Pr2InTe in R-3m, neutral In vacancy by r2SCAN+rVV10 (remark: 4f moments left out) -> ΔM_tot per vacancy 0.00 Bohr magnetons
hexagonal FeCo3Ni3 in P6_3/m, #176 by DFT (r2SCAN) -> largest atom-resolved magnetic moment 2.98 Bohr magnetons, saturation magnetization 1.57 T, magnitude of the spin polarisation P at the Fermi energy 53 %, energy change from FM to the most stable non-FM ordering 97 meV per magnetic atom
triclinic Ti4Ta2Nb5 (010) surface in P-1, #2 by DFT (r2SCAN) -> work function Φ 4.11 eV
rhombohedral KBS2 (0001) surface in R-3c, #167 by DFT (r2SCAN) -> surface energy per unit area 0.20 J/m²